Crystal	Symmetry	System	Method	Remark	Result
potassium lithium zinc telluride KLiZnTe2	I-4m2	neutral Vac_K defect, 25-atom cell	LDA	-	calculated largest E_g near the Fermi energy 1.525 eV; calculated HOMO-LUMO gap 0.000 eV
Pd2ZnIn	Fm-3m	neutral Pd vacancy, 32-atom cell, from the pure elements	HSE06	doubtful: it includes the strain energy of another functional's geometry	defect formation enthalpy ΔH_f 1.22 eV
intermetallic Ni3AgAl4	P4/mmm	neutral Al_Ag defect, 32-atom cell, from the pure elements	HSE06	doubtful: it includes the strain energy of another functional's geometry	defect formation enthalpy ΔH_f 0.48 eV
GeSi3C3Sn	Amm2	(010) surface, 13.8 Å film	r2SCAN	-	surface energy per unit area 1.54 J m-2
C15 TaV2	Fd-3m	Pb substituting for V, 1 in 16	PBEsol	-	average DOS within approximately ±0.4 eV of the Fermi level 0.909 states/eV per atom
tungsten hemiboride (W2B)	I4/mcm	(101) surface, 9.0 Å film	PBEsol	-	average DOS within approximately ±0.2 eV of the Fermi level 0.602 states/eV per atom
brownmillerite Sr2In2O5	-	-	evGW@r²SCAN	-	calculated largest E_g near the Fermi energy 2.563 eV; calculated HOMO-LUMO gap 2.563 eV
ruthenium indium oxide RuInO4	P2/c	(001) surface, 5.2 Å film	HSE06	not the ground state	calculated energy gap 1.53 eV
scandium platinum phosphide ScPt5P	P4/mmm	neutral Vac_Sc defect, 28-atom cell, from the pure elements	r2SCAN	-	defect formation enthalpy ΔH_f 5.28 eV
ordered CdS0.5Te0.5	Pmn21	(100) surface, 6.5 Å film	r2SCAN	-	ionization potential 5.80 eV
intermetallic Sc2Ag2Al	Cmmm	-	LDA	-	calculated energy gap 0.00 eV
intermetallic MnFe6Pt3Ni4	P4mm	Co_Fe defect (site 4 of 6), 16.7% Co	r2SCAN	-	unit cell dimension a 2.663 Å; doped-site bond distance d_avg, averaged over the 12 nearest neighbours 2.595 Å; atomic volume change ΔΩ/Ω_0 -0.732 %
magnesium rhodium silicide Mg5Rh6Si	Cmmm	-	SOGGA	-	average DOS within approximately ±0.4 eV of the Fermi level 0.520 states/eV per atom
baria (BaO)	P63/mmc	(10-10) surface, 3.9 Å film	HSEsol	doubtful: it includes the strain energy of another functional's geometry	surface energy per unit area 0.42 J m-2
intermetallic In8Sn	I4/mmm	(110) surface, 13.6 Å film	PBEsol	doubtful	average DOS within approximately ±0.2 eV of the Fermi level 0.447 states/eV per atom
CdZn4SeTe4	R3m	(11-20) surface, 6.4 Å film	r2SCAN	-	ionization potential 5.57 eV
zirconium zinc gallium carbide Zr4ZnGaC2	P-6m2	(11-20) surface, 4.9 Å film	HSE06	doubtful: it includes the strain energy of another functional's geometry	surface energy per unit area 2.10 J m-2
PbSn2Te3	Immm	(010) surface, 6.3 Å film	SCAN	-	ionization potential 4.17 eV
calcium metagermanate (CaGeO3)	R-3	neutral Vac_Ge defect, 40-atom cell, from the pure elements	MS1	doubtful: it includes the strain energy of another functional's geometry	defect formation enthalpy ΔH_f 10.06 eV
manganese bismuth oxide MnBiO4	I41/amd	(110) surface, 5.1 Å film	PBEsol	-	magnetic moment per atom 0.33 Bohr magnetons per atom
rocksalt zirconium(IV) carbide	-	Ga_Zr defect, 1 in 16	OFR2	doubtful: it includes the strain energy of another functional's geometry	substitution energy E_sub 5.83 eV
RhPd4Zn5	P4/mmm	(101) surface, 11.9 Å film	HSE06	-	average DOS within approximately ±0.2 eV of the Fermi level 0.244 states/eV per atom
intermetallic PtAg3	Pm-3m	Ni_Pt defect, 1 in 8	r2SCAN	-	average DOS within approximately ±0.4 eV of the Fermi level 0.398 states/eV per atom
manganese platinum telluride MnPtTe4	P2/m	-	r2SCAN	-	calculated energy gap 0.00 eV
indium gallium aluminum phosphide InGaAl3P5	R3m	-	PET-OMat-S (machine-learned potential)	-	C44 38.79 GPa; Poisson's ratio ν_H in the Hill approximation 0.258; empirical Vickers hardness estimate 6.582 GPa; polycrystalline longitudinal sound velocity 6.478 km s⁻¹; isotropic aggregate V_S 3.699 km s⁻¹; Debye temperature (elastic) 437.4 K
Ga3Al5As6Sb2	Cm	Sn substituting for Sb (next to 3 Al and 1 Ga), 1 in 6	GAM	doubtful: it includes the strain energy of another functional's geometry	substitution energy E_sub 1.08 eV
Ge2SnF8	-	neutral Sn-on-Ge antisite in a sheet, 33-atom cell, from the pure elements	HSE06	-	defect formation enthalpy ΔH_f -0.75 eV
intermetallic Rh2Pt	P-3m1	-	r²SCAN+SOC	-	calculated energy gap 0.00 eV
intermetallic Pt2Au2Cu3	P-1	(010) surface, 10.7 Å film	MACE-MPA-0 (machine-learned potential)	-	surface energy per unit area 1.14 J m-2
Hf2Nb2CN2	Imm2	-	HSE06	-	average DOS within approximately ±0.2 eV of the Fermi level 0.258 states/eV per atom
intermetallic Mg2Sc2Ag3	R-3m	(0001) surface, 7.1 Å film	vdW-DF	-	calculated energy gap 0.00 eV
intermetallic ZrFeGa5	P4/mmm	neutral Vac_Fe defect, 28-atom cell	PBEsol	-	average DOS within approximately ±0.4 eV of the Fermi level 0.411 states/eV per atom